First-principles data

Crystal & Symmetry & System & Theory & Result \\
\hline
BaGe2O5 & Cmce & F on O's site, site 8e at 0.25 0.25 0.25 & r2SCAN with HSE06 band edges & transition level above valence band (+1/0) 3.88 eV; transition level below conduction band (+1/0) 0.02 eV \\
SrIr2P2 & P3221 & (0001)-oriented surface, outermost layer half a layer of Ir, subsurface P, from the bulk band edges & DFT-r2SCAN & ionization energy 3.97 eV \\
Li3Zn2SbO6 & C2/m & interstitial H, in the growth that favours it most & r2SCAN with HSE06 band edges & formation energy with Fermi level in mid gap 0.55 eV \\
ZrCoSi & Pnma & (100)-oriented surface, outermost layer half a layer of Zr, subsurface Co & DFT-r2SCAN & tensile surface stress averaged over directions 2.0 N/m \\
Tm2Mo2C3 & C2/m & (100) surface, ending in half a plane of C over Tm & DFT-r2SCAN & tensile surface stress averaged over directions 0.2 N/m \\
α-quartz SiO2 & P3221 & Mg on Si's site & PBE0 & transition level above valence band (-1/-2) 3.41 eV \\
CsSmSiS4 & P212121 & Si_S, Wyckoff position 4a (0.12, 0.07, 0.22) & r2SCAN+rVV10 with HSE06 band edges & zero phonon line (electron capture at charge +1) 2.01 eV; relaxation energy (electron capture at charge +1) 0.55 eV; mean phonon energy (electron capture at charge +1) 33 meV; classical barrier to nonradiative capture (electron capture at charge +1) 0.98 eV; emission peak if radiative (electron capture at charge +1) 1.47 eV; emission width at 300 K (electron capture at charge +1) 0.42 eV \\
GdInO3 & P63cm & (21-30) surface, ending in half a plane of O over 0.5 In (out of GdInO), half a plane of O, GdIn0.5O2 (out of GdInO3) and GdInO3, from the bulk band edges & DFT-HSE06 & ionization energy 6.44 eV \\